When ordered Sr0.25Ca0.75Sb [P-62m, #189] is calculated with r2SCAN, the density ρ is 4.25 g/cm3, the energy relative to competing phases is 2 meV/atom, the atomization energy per atom is 3.38 eV atom⁻¹ and the density of states at the Fermi level is 0.14 per eV per atom.
When Cu2H2Pt3Zn [P4/mmm, #123] is calculated with r2SCAN, the density ρ is 14.72 g/cm3, the energy relative to competing phases is 79 meV/atom, the atomization energy per atom is 4.03 eV atom⁻¹ and the density of states at the Fermi level is 0.22 per eV per atom.
We ran optB86b-vdW on S6SiW2 [P-3m1, #164] and found that its density ρ is 6.01 g/cm3 and its energy relative to competing phases is 27 meV/atom.
We ran r2SCAN on BeGeLi2S4 [I-42m, #121] and found that its density ρ is 2.56 g/cm3, its energy relative to competing phases is 43 meV/atom and its atomization energy per atom is 3.88 eV atom⁻¹.
When B3VW2 [Cmcm, #63] is calculated with r2SCAN+D4, the density ρ is 12.71 g/cm3, the energy relative to competing phases is -3 meV/atom and the density of states at the Fermi level is 0.40 per eV per atom.
We ran r2SCAN on Sb6Sn5 [Cmmm, #65] and found that its density ρ is 6.89 g/cm3, its energy relative to competing phases is 70 meV/atom, its atomization energy per atom is 2.82 eV atom⁻¹ and its density of states at the Fermi level is 0.49 per eV per atom.
We ran r2SCAN on BiGaO3 [R3c, #161] and found that its density ρ is 8.95 g/cm3, its energy relative to competing phases is 51 meV/atom and its atomization energy per atom is 4.38 eV atom⁻¹.
We ran r2SCAN on AlBS4Zn [I-4, #82] and found that its density ρ is 2.93 g/cm3, its energy relative to competing phases is 28 meV/atom and its atomization energy per atom is 4.19 eV atom⁻¹.
We ran r2SCAN on BeK2Na2P2 [R-3m, #166] and found that its density ρ is 1.68 g/cm3, its energy relative to competing phases is 45 meV/atom and its atomization energy per atom is 2.55 eV atom⁻¹.
When Fe2LiSi2V [P-3m1, #164] is calculated with r2SCAN, the density ρ is 5.40 g/cm3, the atomization energy per atom is 4.39 eV atom⁻¹ and the density of states at the Fermi level is 0.367 per eV per atom.
When AgCs2SbSe4 [P-1, #2] is calculated with r2SCAN+rVV10, the density ρ is 4.92 g/cm3, the energy relative to competing phases is 7 meV/atom and the atomization energy per atom is 3.07 eV atom⁻¹.
When LiAlSiS4 [I-4] is calculated with r2SCAN+rVV10, the density ρ is 2.22 g/cm3, the energy relative to competing phases is 12 meV/atom and the atomization energy per atom is 4.36 eV atom⁻¹.
When Al5N5Sc [P3m1, #156] is calculated with r2SCAN, the density ρ is 3.31 g/cm3, the energy relative to competing phases is 62 meV/atom, the atomization energy per atom is 5.71 eV atom⁻¹ and the density of states at the Fermi level is 0.09 per eV per atom.
When MgAl3SiP5 [P1] is calculated with r2SCAN, the density ρ is 2.31 g/cm3 and the atomization energy per atom is 4.05 eV atom⁻¹.
When KMgPO4·H2O [Pmn2_1, #31] is calculated with r2SCAN, the density ρ is 2.69 g/cm3, the energy relative to competing phases is -9 meV/atom and the atomization energy per atom is 4.71 eV atom⁻¹.
When Ti2CH2 [P-3m1, #164] is calculated with optB86b-vdW, the density ρ is 4.41 g/cm3, the energy relative to competing phases is -102 meV/atom and the density of states at the Fermi level is 0.18 per eV per atom.